DFT results

DFT-HSE06 run on Sn3Pb2SeTe4 in No. 12 finished: calculated energy gap = 0.4 eV